DFT results

r²SCAN and r²SCAN+rVV10 run on BaBiNa (space group P-62m, No. 189) finished: electronic contribution to the dielectric constant = 9.52, ionic permittivity = 7.34, optical index n = 3.09, birefringence magnitude = 0.043, below-gap reflectance = 0.261, electronic part of the polarisability (α_el) = 19.3 Å³ per formula unit